DFT results

HSE06 predicts that a neutral vacant O site ($\mathrm{Va_{O}}$) (next to 2 Ge and 1 Si) in HfGe$_2$SiO$_8$ (space group No. 12) (24-atom cell) has a calculated widest DOS gap near the Fermi level E$_F$ of 3.286 eV and a calculated energy of the lowest unoccupied state relative to the highest occupied state of 3.286 eV.